Computed values

Sb cluster with 4 atoms on Ir(111), lowest flat-lying form by r2SCAN+rVV10 -> shortest Sb-Sb distance within the cluster 3.22 Å, shortest distance to a surface Ir atom 2.56 Å, net Bader charge on the cluster 2.06 e, net Hirshfeld spin moment on the cluster 0.0 μB, adhesion energy against the free cluster frozen in this shape (positive if bound) 15.32 eV
adsorbed antimony cluster of 4 atoms on clean MgO(100), lowest heaped or upright form by r2SCAN+rVV10 -> shortest Sb-Sb distance within the cluster 2.82 Å, shortest distance to a surface O atom 3.22 Å, net Bader charge on the cluster -0.05 e, net Hirshfeld spin moment on the cluster 0.0 μB, adhesion energy against the free cluster frozen in this shape (positive if bound) 0.74 eV